[r²SCAN] CHfTa [P3m1]: real permittivity ε′ at 633 nm = 7.8, imaginary relative permittivity (2nk) at 633 nm = 16
[r²SCAN] GeTaV [P4/nmm]: real permittivity ε′ at 633 nm = 5.1, imaginary relative permittivity (2nk) at 633 nm = 26
[r²SCAN] Fe3Mn2Zn [P4/mmm]: real permittivity ε′ at 633 nm = -6.5, imaginary relative permittivity (2nk) at 633 nm = 24
[r²SCAN] Ca5Mg2Al [Pbam]: real permittivity ε′ at 633 nm = -8.4, imaginary relative permittivity (2nk) at 633 nm = 8.0
[r²SCAN] CaIrMgSn [Cmc2_1]: real permittivity ε′ at 633 nm = -2.8, imaginary relative permittivity (2nk) at 633 nm = 11
[r²SCAN] Ge2IrZr [Immm]: real permittivity ε′ at 633 nm = 12, imaginary relative permittivity (2nk) at 633 nm = 20
[r²SCAN] BaCa3Au4 [P4/mmm]: real permittivity ε′ at 633 nm = -3.5, imaginary relative permittivity (2nk) at 633 nm = 4.8
[r²SCAN] Ba3In2Sn9 [Immm]: real permittivity ε′ at 633 nm = -12, imaginary relative permittivity (2nk) at 633 nm = 24
[r²SCAN] HfPt9Ti2 [P4/mmm]: real permittivity ε′ at 633 nm = 27, imaginary relative permittivity (2nk) at 633 nm = 40
[r²SCAN] ScAg2Si2 [I4/mmm]: real permittivity ε′ at 633 nm = 0.47, imaginary relative permittivity (2nk) at 633 nm = 20
[r²SCAN] Au2BiGa [Pmmn]: real permittivity ε′ at 633 nm = -23, imaginary relative permittivity (2nk) at 633 nm = 20
[r²SCAN] AlB2CrFe [Amm2]: real permittivity ε′ at 633 nm = 7.6, imaginary relative permittivity (2nk) at 633 nm = 20